Computed values

ωB97M-V/SMD//B3LYP-D4 with no outer waters gives [Cu(H2PO4)(H2O)3]⁰(aq) (roughly tetrahedral, singlet, ligand bound by 1 phosphoryl O, protonated at phosphoryl O ×2; ligand, in any protonation state: phosphate) a Wiberg bond order from Cu to the ligand's phosphoryl O of 0.17, a smallest Wiberg bond order among the Cu–OH2 bonds of 0.06 and a maximum copper–water bond order (Wiberg) of 0.15.